[r2SCAN+rVV10] (100) LiF surface, ligand transfer F* + Hacac → acac* + HF, which hands acac to a top Li atom (originally bonded to 5 F), 1.18 nm² cell (remark: this method missed its lab check on barriers; a higher saddle may lie on the way; a lower path may exist; includes a rearrangement after desorption; the barrier may be largely the molecule's release from another site; the saddle may be that of another motion): overall barrier including desorption (largest rise from any state to a later one) = 2.14 eV
[r2SCAN ΔSCF on r2SCAN+rVV10 geometries] ZrO2(-111) (monoclinic, hydroxylated, 2.3 terminal OH + 2.3 bridging OH + 2.3 H2O per nm²), C atom (in C2H6In; bonded to 3 H and In; one of 2 alike) of the adsorbed product of the step O-H* + InMe3 → O-InMe2* + CH4, coverage 0.75 per nm² (remark: its lab check passed, but had no case like this; the product may have lower forms): C 1s BE (vs. E_vac of the adsorbate-free surface, one-point calibration to experiment) = 288.74 eV
[rev-vdW-DF2] Ga in place of one Ni atom 1.6 Å below the Ni/Si-terminated NiSi(010) surface, axes b < a < c (remark: this method missed its lab check on pure metals; metastable, as a structure with a displaced host atom lies lower): energy to replace one nickel atom with gallium, referred to gaseous GaH3 less 3/2 H2 and to ferromagnetic solid nickel = 0.41 eV, seg. energy (ref. like site at depth 5.0 Å, negative favors this site) = -0.54 eV
[rev-vdW-DF2] reaction Pt(CH3)3(Cp)* → Pt(cyclo[CCHCHCHCH])(CH3)3* + H* on Si-terminated PtSi(011) (axes b < a < c) precovered with 5.7 I per nm², 1.58 nm² cell (remark: this method missed its lab check on clean surfaces' barriers; the layer rearranges into a higher form than its reference, and a lower one may exist; it binds differently on the clean surface): ΔETS relative to the clean surface (gas-phase reference for both) = 1.63 eV
[PBEsol (partly with r2SCAN force constants) + T-matrix and Boltzmann transport] indium gallium zinc oxide (R3m), K on the In site, ordered model, charge -2, no free-carrier scattering, 1e20 defects/cm³ (remark: the same calculation in r2SCAN missed its lab check on dopants that give free carriers; the defect's scattering is probably a little low; the real, disordered material conducts heat much less well): mean defect scattering rate of 0.5 THz phonons = 0.038 ns⁻¹, mean defect scattering rate of 1 THz phonons = 0.51 ns⁻¹, mean defect scattering rate of 1.5 THz phonons = 2.3 ns⁻¹, mean defect scattering rate of 2 THz phonons = 16 ns⁻¹, mean defect scattering rate of 3 THz phonons = 43 ns⁻¹, mean defect scattering rate of 4 THz phonons = 48 ns⁻¹
[LDA] AbC AbC-stacked parallel CdCl2-on-HfSe2 heterobilayer, sites lettered from the bottom, anions in capitals, strained to a common lattice (remark: not checked against measurements): Ev vs. top-surface vacuum level = -5.551 eV, energy of the conduction band bottom with the top-side vacuum level set to zero = -5.176 eV
[HSE06 on r2SCAN+rVV10 geometries] Si-doped m-Hf0.25Zr0.75O2 (P21/c), 6.25 cat% Si, stress-free, one quasi-random Zr23Hf7Si2O64 cell (remark: not checked against measurements; a more distorted form of the stress-free polar phase is lower): total energy relative to the ferroelectric orthorhombic phase (Pca21) = -65.1 meV per formula unit
[r2SCAN+rVV10] bare GaN(10-10), reaction ZnEt2 → ZnEt* + Et* (dissociative adsorption), 0.99 nm² cell (remark: not checked against measurements; crowded by its periodic images): reactant adsorption energy (negative if bound) = -1.66 eV
[HSE06 on r2SCAN geometries] amorphous gallium zinc oxide with an atomic Ga:Zn ratio of 1:1, Ga atom (bonded to 3 O and 2 H; to 4 O without the defect; 1.87 Å from the defect) at an O vacancy holding two H (charge 0; as two H on metals; the missing O was bonded to 2 Ga and 1 Zn; nearest metals Ga at 1.8 Å, Ga at 1.9 Å, Zn at 2.4 Å, Zn at 2.6 Å and Ga at 3.4 Å) (remark: such values missed their lab check; a learned potential made the glass; includes a lasting rearrangement of the glass): gallium-71 quadrupolar coupling C_Q = 36.2 MHz
[rev-vdW-DF2] *CH3OH → *CH2OH + *H on CH2CHCH2*-precovered Ru(0001), 2.9 CH2CHCH2* nm⁻², 1.02 nm² cell (remark: this method missed its lab check on clean surfaces' barriers): activation energy from the adsorbed reactant = 0.80 eV, ETS − E(separately adsorbed products) = 1.07 eV
[LC-ωPBE-D3(BJ)/SMD//B3LYP-D4] rupture of the Si–N linkage upon HF2⁻ attack on SiF3–N(SiH3)2 (a molecular model of silicon nitride) in aqueous media, 2 further explicit waters, etchant at 1 mol/L, associative path (remark: this method missed its lab check; ωB97M-V's Si-N barriers are far below those from measured etch rates): ΔG‡ at 25 °C (maximum rise in G from the reactants or any prior minimum) = 38.4 kJ/mol, log10 of the reaction rate per bond in 1/s from the Eyring equation at 25 °C with 1 M etchant = 6.1
[r2SCAN on HSE06 geometries] m-hafnium oxide, Nb on the Hf site, charge 0, spin 1/2, about C1 symmetry, nucleus: Hf with 7 O at 2.05 to 2.24 Å, 3.4 Å from the atom with the most spin: integrated spin magnetization in the atom's Voronoi volume = 0.008 electrons